r2SCAN meta-GGA gives Pd2CoSi6 in P-3m1 (on the lattice of CoNi2Si6) a resistivity from phonons at 300 K (in the basal plane) of 9.772 μΩ cm, a resistivity from phonons at 300 K (along c) of 14.50 μΩ cm, an electron-phonon coupling constant λ of 0.249 and an electrons' mean free path at 300 K of 20.79 nm.
DFT (PBEsol) gives CoPtSi4 in R-3m a computed band gap of 0.00 eV.
MEAM (force field) gives wurtzite AlN in P63mc (+1% uniaxial strain along [0001]) an energy relative to the unstrained cell of 0.802 meV/atom and a uniaxial stress, positive in tension of 2.481 GPa.
DFT (PBEsol) predicts that BiCa2SbO6 in R-3 has a shear modulus (Hill average) of 59.91 GPa, a Young's modulus (Hill average) of 155.1 GPa, an elastic constant C11 of 235.7 GPa, an elastic constant C12 of 108.1 GPa, an elastic constant C13 of 74.59 GPa and an elastic constant C33 of 169.2 GPa.
r2SCAN meta-GGA predicts that ZnCd2SeTe2 in I-4m2 (remark: without LO-TO splitting) has a highest zone-center phonon frequency of 185 cm⁻¹.
HSE06+D3(BJ) predicts that CsTaOI3Br in P1 has a computed band gap of 1.88 eV.
r2SCAN meta-GGA gives SnCdAg2SeS3 in Pm a formation energy of -0.39 eV per atom.
PET-OMAD-S (machine-learned potential) predicts that TiTa2CN2 in P-3m1 has a lowest optical phonon at the zone centre (negative if imaginary) of 104.0 cm⁻¹.
HSE06 hybrid DFT gives AlGa4BN6 in R3 (-1% uniaxial strain along [0001]) a computed band gap of 4.17 eV.
HSE06 hybrid DFT gives MgAg2Sr2O2Se2 in I4/mmm a computed band gap of 1.93 eV.
r2SCAN meta-GGA gives Ga2Mn2YC in P4/mmm a formation energy of -0.44 eV per atom.
HSE06+D3(BJ) gives As4Te3SeCl4 in P1 a bulk modulus of 22 GPa.